- trigonal Al₃AsSb₂ (P-3m1): PET-MAD-S 1.6 (machine-learned potential) lowest zone-center optical phonon frequency (negative if imaginary) 65.27 1/cm
- SnTl2Se2O8 (R-3m): DFT-PBEsol lowest zone-center optical phonon frequency (negative if imaginary) -37.81 1/cm, one-third of the trace of the high-frequency dielectric tensor 4.467, static refractive index n(0) averaged over directions 2.114, Δn (n_e − n_o) -0.008
- CaIrO3-type magnesium metagermanate, -1% biaxial strain parallel to (100): DFT-PBEsol lowest zone-center optical phonon frequency (negative if imaginary) 121.9 1/cm, one-third of the trace of the high-frequency dielectric tensor 3.998, static refractive index n(0) averaged over directions 1.999; vs experiment: unstrained MgGeO3 (phase not stated): refractive index = 1.759 (at 589 nm, greatest principal value)
- Ca2V2O7 (C2/m): DFT-PBEsol lowest zone-center optical phonon frequency (negative if imaginary) 117.7 1/cm, one-third of the trace of the high-frequency dielectric tensor 3.772, κ_l,avg (300 K) 3.784 W/(m·K), κ_l,avg (300 K, no isotope scattering) 3.792 W/(m·K), static refractive index n(0) averaged over directions 1.942
- monoclinic sodium ozonide (NaO₃) (P2₁), +1% uniaxial deformation along [001]: DFT-PBEsol lowest zone-center optical phonon frequency (negative if imaginary) 76.03 1/cm
- orthorhombic PtRhIr₂ (Pmm2): DFT-PBEsol lowest zone-center optical phonon frequency (negative if imaginary) 106.4 1/cm, electron-phonon coupling strength λ 0.351, electronic MFP λ_e (T = 300 K) 7.979 nm
- rhombohedral Al₄Pt (R-3m): DFT (r2SCAN) lowest zone-center optical phonon frequency (negative if imaginary) 89.50 1/cm
- monoclinic ordered In₀.₅Ga₀.₅SeI (Cm), -1.5% biaxial strain parallel to (010): HSE06+D3(BJ) lowest zone-center optical phonon frequency (negative if imaginary) 32.06 1/cm
- tetragonal CuIr₃ (P4/mmm): HISS lowest zone-center optical phonon frequency (negative if imaginary) 117.5 1/cm
- cubic InPdPtY (F-43m): DFT-PBEsol lowest zone-center optical phonon frequency (negative if imaginary) 71.71 1/cm
- trigonal Cd₂BeTe₃ (P3m1): DFT-PBEsol lowest zone-center optical phonon frequency (negative if imaginary) 20.68 1/cm
- orthorhombic Cd₃STe₂ (Imm2), (001) plane strained biaxially by -3%, remaining dimensions unchanged: DFT (r2SCAN) lowest zone-center optical phonon frequency (negative if imaginary) 27.98 1/cm
- rhombohedral Al₂Ga₄InP₇ (R3m): PET-OMat-S (machine-learned potential) lowest zone-center optical phonon frequency (negative if imaginary) 41.37 1/cm, κ_l,avg (300 K) 30.03 W/(m·K), lattice thermal conductivity perpendicular to the c axis at 300 K 34.80 W/(m·K), c-axis lattice thermal conductivity at 300 K 20.49 W/(m·K), κ_l,avg (300 K, no isotope scattering) 30.74 W/(m·K)
- vulcanite copper monotelluride, +3% biaxial strain parallel to (001): r²SCAN+D3(BJ) lowest zone-center optical phonon frequency (negative if imaginary) 75.87 1/cm
- Nb3Ru2Cu (P4/mmm): PET-MAD-S 1.6 (machine-learned potential) lowest zone-center optical phonon frequency (negative if imaginary) 87.08 1/cm
- rhombohedral AlIrMo₃Ti₃ (R3): PET-MAD-S 1.6 (machine-learned potential) lowest zone-center optical phonon frequency (negative if imaginary) 125.0 1/cm
- cubic SnCuZr₆ (Pm-3): PET-OMat-S (machine-learned potential) lowest zone-center optical phonon frequency (negative if imaginary) 92.86 1/cm
- orthorhombic CuNiRuTa (Pmmm): HSE12 lowest zone-center optical phonon frequency (negative if imaginary) 128.0 1/cm
- tetragonal BiHfTi₂ (P4/mmm): hybrid DFT (HSE06) lowest zone-center optical phonon frequency (negative if imaginary) 98.24 1/cm
- tetragonal BiCa₄Se₂I (I4/mmm), using the Ca₄BiTe₂I cell parameters: DFT-PBEsol lowest zone-center optical phonon frequency (negative if imaginary) 31.24 1/cm
- orthorhombic ordered BeHgS₀.₅Te₁.₅ (Pmm2): hybrid DFT (HSE06) lowest zone-center optical phonon frequency (negative if imaginary) 12.01 1/cm
- SnSiO4 (Cmmm), +1.5% shear strain between [001] and [010]: DFT (r2SCAN) lowest zone-center optical phonon frequency (negative if imaginary) 149.5 1/cm, κ_l,avg (300 K) 29.47 W/(m·K), κ_l,avg (300 K, no isotope scattering) 30.65 W/(m·K)
- monoclinic SnCdAg₂STe₃ (Cm), ε = -3% along [010], all other strain components zero: DFT-PBEsol lowest zone-center optical phonon frequency (negative if imaginary) 22.77 1/cm
- orthorhombic Na₂GeClBr₃ (Immm): hybrid DFT (HSE06) lowest zone-center optical phonon frequency (negative if imaginary) -89.75 1/cm
- CoPd5 (P-62m), +2.25% biaxial strain in the (10-10) plane: MEAM (force field) lowest zone-center optical phonon frequency (negative if imaginary) 99.16 1/cm
- hexagonal ordered Zn₂PdGa₀.₅Al₀.₅ (P-6m2): DFT-PBEsol lowest zone-center optical phonon frequency (negative if imaginary) 53.24 1/cm
- Ba4Ge3O10 (I4/mmm), +0.75% uniaxial strain along [110]: rigid-ion Morse (force field) lowest zone-center optical phonon frequency (negative if imaginary) 62.07 1/cm
- Bi2SSe2 (R-3m): optB86b-vdW lowest zone-center optical phonon frequency (negative if imaginary) 41.03 1/cm
- tetragonal AlZr₂ (I4/mcm), +1.5% uniaxial deformation along [100]: hybrid DFT (HSE06) lowest zone-center optical phonon frequency (negative if imaginary) 101.1 1/cm
- AlSeH (P1): r²SCAN+D3(BJ) lowest zone-center optical phonon frequency (negative if imaginary) 29.99 1/cm
- orthorhombic ordered Mg₀.₄Zn₀.₆S₀.₈Se₀.₂ (Imm2): DFT (r2SCAN) lowest zone-center optical phonon frequency (negative if imaginary) 54.54 1/cm, κ_l,avg (300 K) 12.14 W/(m·K), κ_l,avg (300 K, no isotope scattering) 12.66 W/(m·K)
- orthorhombic Ga₂InAs₃ (C222): DFT-PBEsol lowest zone-center optical phonon frequency (negative if imaginary) 55.31 1/cm, κ_l,avg (300 K) 15.61 W/(m·K), κ_l,avg (300 K, no isotope scattering) 15.69 W/(m·K)